[r2SCAN] CaIn₄Ir(2 1 1) slab (space group Pmma), top layer IrIn, then Ca: work function Φ = 4.02 eV
[r2SCAN] CoCr₄NiS₈(1 0 0) slab (space group F4̄3m), top layer Cr₂S₄, then Co, Cr₂S₄ and Ni: work function Φ = 5.82 eV
[r2SCAN] AlTi₃(101̄0) slab (space group P6₃/mmc), top layer TiAl, then 2 Ti: work function Φ = 4.14 eV
[r2SCAN] Cr₃Cu₂S₈Ta(101̄1) slab (space group R3̄m), top layer half a plane of Cr, then Cu: work function Φ = 4.67 eV
[r2SCAN] AgHoPb(0001) slab (space group P6₃mc), top layer half a plane of Ho, then Pb: work function Φ = 2.97 eV
[r2SCAN] Ti₂W₅(0001) slab (space group R3̄m), top layer Ti, then W: work function Φ = 3.37 eV
[r2SCAN] Al₁₆Hf₆Rh₇(1 1 1) slab (space group Fm3̄m), top layer 3 Al, then Rh₄Al₂: work function Φ = 4.43 eV
[r2SCAN] full-Heusler Pd₂SbY(1 1 0) slab, top layer Pd2SbY, then Pd2SbY: work function Φ = 3.46 eV
[r2SCAN] CNZr₄(3 1 0) slab (space group I4₁md), top layer CN, then 2 Zr: work function Φ = 3.49 eV
[r2SCAN] Li3PrSb2 (space group P-3m1), (01-11) surface, ending in Li over Sb: work function Φ = 3.66 eV
[r2SCAN] YCu4Al8 (space group I4/mmm), (101) surface, ending in half a plane of Al over YCu2Al2: work function Φ = 4.12 eV
[r2SCAN] IrSnTm(0001) slab (space group P6̄2m), top layer Tm₃Ir, then Ir₂Sn₃: work function Φ = 3.22 eV
[r2SCAN] Al₄NdNi(0 1 0) slab (space group Cmcm), top layer half a plane of Al, then Al: work function Φ = 4.03 eV
[r2SCAN] FeHfSi₂(0 0 1) slab (space group Immm), top layer Si, then Si and 4 Fe: work function Φ = 4.83 eV
[r2SCAN] Cr₂La₃N₆(1 0 1) slab (space group I4/mmm), top layer CrN, then N: work function Φ = 3.60 eV
[r2SCAN] O₆PtSbZn(101̄3) slab (space group P3̄1c), top layer half a plane of O, then Zn, O, PtO, half a plane of O and SbO: work function Φ = 6.87 eV
[r2SCAN] B₄Ir₅Rh(2 0 1̄) slab (space group C2/m), top layer IrB, then Ir: work function Φ = 5.18 eV
[r2SCAN] L21 Cu₂InSc(1 1 1) slab, top layer Sc, then Cu: work function Φ = 2.86 eV
[r2SCAN] CuHoPb(0001) slab (space group P6₃mc), top layer half a plane of Ho, then Pb: work function Φ = 2.81 eV
[r2SCAN] RhSi (space group Pnma), (101) surface, ending in Si over Si and 2 Rh: work function Φ = 5.04 eV
[r2SCAN] In₂Ir₂PdSnY₃(1 3 1) slab (space group Amm2), top layer 2 Ir, then 2 Y: work function Φ = 3.81 eV
[r2SCAN] AuLuSi(101̄2) slab (space group P6̄m2), top layer Si, then Si and 2 Lu: work function Φ = 3.43 eV
[r2SCAN] L21 Co₂SnV(1 1 1) slab, top layer Co, then Sn: work function Φ = 3.85 eV
[r2SCAN] Ce2CoIn8 (space group P4/mmm), (001) surface, ending in 2 In over CeIn: work function Φ = 4.16 eV
[r2SCAN+rVV10] In3Se2 (space group Fdd2), (101) surface, ending in Se over 2 In: work function Φ = 4.60 eV
[r2SCAN+rVV10] CuMnTe₄(0 0 1) slab (space group P2/m), top layer Te, then Mn: work function Φ = 4.51 eV
[r2SCAN] C₇Y₄(0 1 0) slab (space group P2₁/c), top layer half a plane of Y, then C: work function Φ = 2.80 eV
[r2SCAN] Mg₂Sc₃(1 0 1) slab (space group P4/mmm), top layer ScMg, then ScMg and 2 Sc: work function Φ = 3.34 eV
[r2SCAN] B2 AlPd(1 0 0) slab (space group Pm3̄m), top layer Pd, then Al: work function Φ = 4.76 eV
[r2SCAN] YPd2Al (space group P63/mmc), (10-10) surface, ending in YPd2 over YPd2: work function Φ = 3.48 eV
[r2SCAN] CuNdSi(101̄0) slab (space group P6₃/mmc), top layer 2 Nd, then CuSi: work function Φ = 2.66 eV
[r2SCAN] AlRhRuZr(1 1 1) slab (space group F4̄3m), top layer half a plane of Rh, then Al: work function Φ = 4.75 eV